Computed values

At the r2SCAN ΔSCF on r2SCAN+rVV10 geometries level, an N atom (in a molecule with no bond to the surface; bonded to 2 C and Hf; one of 3 alike) of intact adsorbed HfCp(NMe2)3 on a-SiO2 functionalized with OH at 4.1 groups/nm² (surface coverage 0.69 nm⁻²) (remark: not checked against measurements; one small patch, and a learned potential made the glass; the surface is metastable, as it has a lower form; at best metastable, as a reacted form is lower) shows a N 1s CLS referenced to N bonded to 2 C and Hf in free CpHf(NMe2)3, average of 3 like atoms of 0.58 eV, a N 1s ΔE_i, initial-state part, relative to N bonded to 2 C and Hf in gaseous HfCp(NMe2)3, averaged over 3 such atoms of 1.22 eV and a final-state (screening) part of the N 1s shift relative to N bonded to 2 C and Hf in gaseous HfCp(NMe2)3, a mean over 3 such atoms of -0.64 eV.

According to HSE06 ΔSCF on r2SCAN+rVV10 geometries, an N atom (in C6H15HfN2; bonded to 2 C and Hf, and to Hf of the surface; N-C 1.46 to 1.49 Å, N-Hf 2.15 Å, N-surface Hf 2.27 Å) of the adsorbed product of the step O-Hf(NEtMe)3* → O-Hf(NEtMe)(NMeCHMe)* + HNEtMe (earlier: Hf(NEtMe)4 binds at O-H and loses NEtMe as HNEtMe) on HfO2(-111) (monoclinic, hydroxylated, 2.3 terminal OH nm⁻² + 2.3 bridging OH nm⁻²) (surface coverage 0.76 nm⁻²) (remark: not checked against measurements; the product may have lower forms) has a N 1s binding energy shift vs. N bound to 2 C and Hf in gaseous TEMAH of -0.01 eV.